Calculated properties

Formula	System	Functional	Remark	Result
OH-terminated α-cristobalite SiO2(101), 4.9 single SiOH/nm²	reaction O-HfCl3* + HCOOH → O-HfCl2(O2CH)* + HCl (co-reactant's ligand exchange; following O-H* + HfCl4 → O-HfCl3* + HCl; the grafted Hf is bonded to one O and one OH of the surface), slab model with a 1.63 nm² lateral cell	r²SCAN+rVV10	not checked against measurements	adsorption energy prior to reaction, negative for binding -1.11 eV; net reaction energy including product desorption, from separated reactants to separated products 0.06 eV; reaction energy at the most stable site found, from separated reactants to separated products -0.17 eV; reaction energy to the adsorbed product state, referenced to the separated reactants, before desorption -0.18 eV; desorption energy E_des (gaseous product) 0.24 eV
hydrogen-covered silicon (110) surface	reaction Si3H8(g) + H* → SiH3* + Si2H6(g) (exchange with a surface group; the molecule's Si atom gives one of its own H atoms to the leaving group, and takes the surface's) at a surface Si atom, slab model with a 1.25 nm² lateral cell	rev-vdW-DF2//r²SCAN+rVV10	not checked against measurements	adsorption energy prior to reaction, negative for binding -0.35 eV; net reaction energy including product desorption, from separated reactants to separated products -0.16 eV; reaction energy to the adsorbed product state, referenced to the separated reactants, before desorption -0.37 eV; desorption energy E_des (gaseous product) 0.21 eV